Relaxed structures from a DFT study of the reaction SiH2Cl* + H* → SiH2* + HCl(g) (elimination from an adsorbed fragment; the group's Cl leaves with the other site's H, and its Si atom bonds to that site) at an atom of a step's edge and a top atom bonded to it (Si-SiH2Cl and C-H) on otherwise H-covered 4H-SiC(000-1) with bilayer steps

They can include metastable forms and reference structures, such as a clean host or a free molecule. Learned potentials proposed many of the starting structures, and made any amorphous part.

A slab (C80ClH73Si81), relaxed in r2SCAN+rVV10 with the first 96 atoms held:
235
Lattice="12.2996 0 0 0 21.3035 0 0 0 22.5" pbc="T T F"
H 0 0 6
H 3.075 0 6
H 6.15 0 6
H 9.225 0 6
H 1.537 2.663 6
H 4.612 2.663 6
H 7.687 2.663 6
H 10.762 2.663 6
H 0 5.326 6
H 3.075 5.326 6
H 6.15 5.326 6
H 9.225 5.326 6
H 1.537 7.989 6
H 4.612 7.989 6
H 7.687 7.989 6
H 10.762 7.989 6
H 0 10.652 6
H 3.075 10.652 6
H 6.15 10.652 6
H 9.225 10.652 6
H 1.537 13.315 6
H 4.612 13.315 6
H 7.687 13.315 6
H 10.762 13.315 6
H 0 15.978 6
H 3.075 15.978 6
H 6.15 15.978 6
H 9.225 15.978 6
H 1.537 18.641 6
H 4.612 18.641 6
H 7.687 18.641 6
H 10.762 18.641 6
Si 0 0 7.49
Si 3.075 0 7.49
Si 6.15 0 7.49
Si 9.225 0 7.49
Si 1.537 2.663 7.49
Si 4.612 2.663 7.49
Si 7.687 2.663 7.49
Si 10.762 2.663 7.49
Si 0 5.326 7.49
Si 3.075 5.326 7.49
Si 6.15 5.326 7.49
Si 9.225 5.326 7.49
Si 1.537 7.989 7.49
Si 4.612 7.989 7.49
Si 7.687 7.989 7.49
Si 10.762 7.989 7.49
Si 0 10.652 7.49
Si 3.075 10.652 7.49
Si 6.15 10.652 7.49
Si 9.225 10.652 7.49
Si 1.537 13.315 7.49
Si 4.612 13.315 7.49
Si 7.687 13.315 7.49
Si 10.762 13.315 7.49
Si 0 15.978 7.49
Si 3.075 15.978 7.49
Si 6.15 15.978 7.49
Si 9.225 15.978 7.49
Si 1.537 18.641 7.49
Si 4.612 18.641 7.49
Si 7.687 18.641 7.49
Si 10.762 18.641 7.49
C 0 1.775 8.117
C 3.075 1.775 8.117
C 6.15 1.775 8.117
C 9.225 1.775 8.117
C 1.537 4.438 8.117
C 4.612 4.438 8.117
C 7.687 4.438 8.117
C 10.762 4.438 8.117
C 0 7.101 8.117
C 3.075 7.101 8.117
C 6.15 7.101 8.117
C 9.225 7.101 8.117
C 1.537 9.764 8.117
C 4.612 9.764 8.117
C 7.687 9.764 8.117
C 10.762 9.764 8.117
C 0 12.427 8.117
C 3.075 12.427 8.117
C 6.15 12.427 8.117
C 9.225 12.427 8.117
C 1.537 15.09 8.117
C 4.612 15.09 8.117
C 7.687 15.09 8.117
C 10.762 15.09 8.117
C 0 17.753 8.117
C 3.075 17.753 8.117
C 6.15 17.753 8.117
C 9.225 17.753 8.117
C 1.537 20.416 8.117
C 4.612 20.416 8.117
C 7.687 20.416 8.117
C 10.762 20.416 8.117
Si 0 1.779 10.002
Si 3.075 1.779 10.003
Si 6.15 1.779 10.003
Si 9.225 1.779 10.002
Si 1.537 4.441 9.999
Si 4.611 4.438 9.997
Si 7.689 4.438 9.997
Si 10.762 4.441 9.999
Si 0 7.104 10
Si 3.072 7.105 9.997
Si 6.15 7.1 9.999
Si 9.228 7.105 9.997
Si 1.536 9.763 9.999
Si 4.611 9.759 10.004
Si 7.688 9.759 10.004
Si 10.763 9.763 9.999
Si 0 12.423 9.999
Si 3.075 12.423 9.999
Si 6.15 12.423 9.998
Si 9.225 12.422 9.999
Si 1.538 15.09 10.008
Si 4.612 15.089 10.008
Si 7.687 15.089 10.008
Si 10.762 15.089 10.008
Si 0 17.747 10.014
Si 3.075 17.747 10.014
Si 6.15 17.747 10.014
Si 9.225 17.747 10.014
Si 1.538 20.422 9.986
Si 4.613 20.422 9.986
Si 7.687 20.422 9.986
Si 10.762 20.422 9.986
C 1.537 0.889 10.591
C 4.612 0.889 10.591
C 7.687 0.889 10.591
C 10.762 0.889 10.591
C 0 3.555 10.591
C 3.074 3.555 10.592
C 6.15 3.556 10.592
C 9.225 3.554 10.591
C 1.537 6.216 10.583
C 4.61 6.215 10.575
C 7.69 6.215 10.575
C 10.762 6.216 10.583
C 0 8.875 10.632
C 3.073 8.875 10.631
C 6.15 8.862 10.648
C 9.226 8.875 10.631
C 1.537 11.534 10.63
C 4.613 11.532 10.63
C 7.686 11.532 10.63
C 10.762 11.534 10.63
C 0 14.196 10.628
C 3.075 14.195 10.629
C 6.15 14.194 10.629
C 9.224 14.195 10.628
C 0 19.537 10.567
C 3.075 19.537 10.567
C 6.15 19.537 10.567
C 9.225 19.537 10.567
C 1.537 16.867 10.664
C 4.613 16.867 10.664
C 7.687 16.866 10.664
C 10.762 16.867 10.663
H 1.537 0.883 11.692
H 4.612 0.883 11.692
H 7.687 0.884 11.692
H 10.762 0.884 11.692
H 0 3.558 11.693
H 3.076 3.559 11.693
H 6.15 3.559 11.693
H 9.224 3.558 11.693
H 1.538 6.201 11.682
H 4.581 6.191 11.673
H 7.719 6.191 11.673
H 10.761 6.201 11.682
H 0 19.584 11.661
H 3.075 19.584 11.661
H 6.15 19.584 11.661
H 9.225 19.584 11.661
Si 0 8.871 12.514
Si 3.068 8.875 12.511
Si 6.15 8.866 12.539
Si 9.232 8.875 12.511
Si 1.536 11.521 12.521
Si 4.612 11.521 12.52
Si 7.687 11.521 12.52
Si 10.763 11.521 12.521
Si 0 14.177 12.517
Si 3.075 14.176 12.517
Si 6.15 14.175 12.518
Si 9.225 14.176 12.517
Si 1.537 16.845 12.565
Si 4.613 16.844 12.565
Si 7.687 16.844 12.565
Si 10.762 16.845 12.565
H -0.001 7.47 13.038
H 3.062 7.474 13.032
H 9.239 7.474 13.032
C 1.535 9.742 13.121
C 4.604 9.743 13.125
C 7.695 9.742 13.125
C 10.765 9.742 13.121
C 0 12.402 13.116
C 3.075 12.401 13.116
C 6.15 12.399 13.117
C 9.225 12.401 13.117
C 1.538 15.053 13.115
C 4.612 15.051 13.115
C 7.687 15.052 13.115
C 10.762 15.052 13.114
C 0 17.603 13.313
C 3.075 17.602 13.313
C 6.15 17.603 13.313
C 9.224 17.603 13.313
H 0 18.694 13.3
H 3.076 18.693 13.3
H 6.149 18.693 13.3
H 9.224 18.693 13.3
H 4.964 5.971 13.767
H 7.344 5.98 13.776
Si 6.15 6.862 13.835
H 1.538 9.741 14.221
H 4.596 9.75 14.224
H 7.703 9.75 14.224
H 10.762 9.741 14.22
H 0 12.409 14.217
H 3.076 12.407 14.217
H 6.15 12.403 14.217
H 9.224 12.407 14.217
H 1.537 15.04 14.216
H 4.612 15.04 14.216
H 7.688 15.039 14.216
H 10.762 15.04 14.215
H 0 17.304 14.369
H 3.075 17.303 14.37
H 6.149 17.304 14.37
H 9.225 17.304 14.37
Cl 6.139 7.633 15.78
